DFT results

1. orthorhombic Ca$_{3}$Y$_{2}$C$_{10}$(150) slab [Immm]: r2SCAN vacuum work function 2.66 eV
2. InSn2Sb [I-42d]: r2SCAN+rVV10 V/N 35.2 Å^3/atom